DFT results

When H_i near SiO2/4H-SiC on the polar (0001) and (0001̄) faces (model 3) (2.3 Å into the 4H-SiC from interface 2, the C face, (000-1), of 4H-SiC against SiO2, bonded to 1 C at charge +1, bonded to 3 Si at charge -1) is calculated with r2SCAN (remark: one site in one model; a metastable level in HSE06; its depth differs with its charge; the same calculation in HSE06 missed its lab check), the transition level above valence band of 4H-SiC (0/-1) is 1.18 eV. When an O vacancy near the interface of Al2O3 on 4H-SiC(0001) (0.8 Å into the amorphous Al2O3 from interface 1, the Si face, (0001), of 4H-SiC against Al2O3) is calculated with HISS (remark: one site in one model; one charge is only metastable; includes a wider rearrangement of the stack; the same calculation in HSE06 missed its lab check), the transition level above valence band of 4H-SiC (0/-1) is 4.95 eV.